pristine (001) facet of m-HfO2, surface Hf atom (bonded to 4 O, and to Cl of the adsorbate; 0.9 Å below the adsorbate-free surface's top heavy atom) beside intact adsorbed SiMe3Cl, surface concentration Γ = 0.95 nm⁻² | r2SCAN ΔSCF on r2SCAN+rVV10 geometries (remark: its lab check passed, but had no case like this; the surface is metastable, as it has a lower form; its calibration, in a metal, may not carry over; at best metastable, as a reacted form is lower; a bond of the surface opens; less sure for a transition metal in a compound) | binding energy Eb of the hafnium 4f7/2 level with respect to the vacuum level of the surface without adsorbates (calibrated to one measured line): 22.38 eV